Computed values

2H-AlP, at 1.5 GPa | DFT-PBEsol | change in volume -1.655 %
Bi3TiAl2O9 in P4/mmm, at 4 GPa | DFT-PBEsol | change in volume -1.977 %
Al2B2N3Sb in P3m1, at 5 GPa | DFT-PBEsol | change in volume -2.864 %
MgSnN2 in P3m1, at 5 GPa | DFT-PBEsol | change in volume -3.688 %